| Formula | Space group | Case | Functional | Remark | Result |
|---|---|---|---|---|---|
| SnSO$_5$ | C2/c, #15 | - | DFT (r2SCAN) | doubtful | m$_h$* (harmonic average over directions) 5.556 m₀ |
| ordered CsRhSe$_{0.5}$S$_{1.5}$ | Cm, #8 | - | DFT-PBEsol | doubtful | m$_h$* (harmonic average over directions) 0.921 m₀ |
| TaGaOBr$_3$Cl | P1, #1 | - | rev-vdW-DF2 | - | m$_h$* (harmonic average over directions) 0.731 m₀; enthalpy of mixing ΔH$_{mix}$ from the C2 end members TaGaOCl$_4$ and TaGaOBr$_4$ 1.042 meV/atom |
| CdHg2S2Se | Cmc21 | - | r2SCAN+SOC | doubtful: the gap is so narrow that the bands may be inverted | m$_h$* (harmonic average over directions) 0.121 m₀ |
| ordered Sn$_{0.75}$Si$_{0.25}$AsS | P1, #1 | - | r2SCAN+D3(BJ) | - | m$_h$* (harmonic average over directions) 1.029 m₀ |
| Hf2ZrS3Se3 | Cm | - | r2SCAN+D3(BJ) | - | m$_h$* (harmonic average over directions) 0.300 m₀; enthalpy of mixing ΔH$_{mix}$ from the Cm end members HfSSe and ZrSSe -0.177 meV/atom |
| B$_5$P$_2$AsBi$_2$ | P1, #1 | - | DFT-PBEsol | - | m$_h$* (harmonic average over directions) 0.357 m₀; Hill-averaged shear modulus G$_H$ 107.7 GPa; E$_{VRH}$ 251.0 GPa; frequency of the highest optical mode at Γ in the computed cell 744.4 1/cm; Poisson's ratio (Hill) 0.165; longitudinal wave velocity of the polycrystalline aggregate 6.283 km/s |
| ordered Pb$_4$MgTe$_{2.5}$S$_{0.5}$Se$_2$ | Amm2, #38 | - | SCAN+rVV10 | - | m$_h$* (harmonic average over directions) 0.168 m₀ |
| BeZn2STe2 | P63mc | - | SOGGA | - | m$_h$* (harmonic average over directions) 0.277 m₀; Hill-averaged shear modulus G$_H$ 29.53 GPa; E$_{VRH}$ 76.37 GPa; C11 101.6 GPa; C12 40.65 GPa |
| WMoSSe3 | P21/m | sheet, 4 layers | r2SCAN+D3(BJ)-ATM | - | m$_h$* (harmonic average over directions) 0.889 m₀ |
| InGa5Te4S2 | Cm | sheet, 2 layers | rVV10 | - | m$_h$* (harmonic average over directions) 1.307 m₀ |
| Mo2S2SeTe | Cm | - | rMGGAC | - | m$_h$* (harmonic average over directions) 1.114 m₀ |
| BaTa$_2$Se$_5$S | Cm, #8 | - | optB88-vdW | - | m$_h$* (harmonic average over directions) 0.407 m₀ |
| Ag$_2$HgGeSOTe$_2$ | P1, #1 | - | HSE12 | - | m$_h$* (harmonic average over directions) 0.207 m₀ |
| melilite-type Ba$_2$MgSi$_2$O$_7$ | - | - | mBJ | - | m$_h$* (harmonic average over directions) 5.804 m₀ |
| Sb$_2$Se$_3$ | P2$_1$/c, #14 | atomically thin sheet, 1 layer | r2SCAN+D3(BJ) | - | m$_h$* (harmonic average over directions) 0.452 m₀ |